First-principles data

Pd2Pt3Ag4 (Fmm2); optB88-vdW (remark: doubtful: it includes the strain energy of another functional's geometry); mixing energy relative to Pd5Ag4 and Pt5Ag4 in the I4/mmm structure 2.594 meV atom⁻¹